tetragonal Sr₂ZrTiO₆(100) surface [I4/m, #87], 11.4 Å thick layer | DFT (LDA) | E_vac − E_CBM 3.57 eV
orthorhombic RuNi₂Si₆ [Immm, #71] | PET-OMat-S (machine-learned potential) | lowest optical phonon frequency at Γ (imaginary shown as negative) 109.6 cm-1
orthorhombic Co₂PtNi [Pmmm, #47] | DFT (PBEsol) | formation energy per atom -0.03 eV/atom
monoclinic In₈RuP₆As₃ [Cm, #8], pair in the middle configuration | DFT (PBE) (remark: doubtful: it includes the strain energy of another functional's geometry) | E(pair) − E(isolated defects) -0.264 eV
trigonal SnSi₂Ge₃ [P3m1, #156], neutral antisite Sn on the Ge sublattice (site 1 of 6), 48-site supercell | DFT (PBEsol) | calculated occupied-unoccupied gap 0.000 eV
δ-Ni₂Si(010) surface, 5.6 Å thick layer | DFT (PBE) (remark: doubtful: it includes the strain energy of another functional's geometry) | surface energy per unit area 1.94 J/m²
rhombohedral AlInO₃(112̄0) surface [R3c, #161], 5.2 Å thick layer | PET-OMat-S (machine-learned potential) | surface energy per unit area 1.09 J/m²
trigonal ordered Ga₀.₅Al₀.₅P(112̄0) surface [P3m1, #156], 5.8 Å thick layer | HSE06@PBE | E_vac − E_CBM 4.25 eV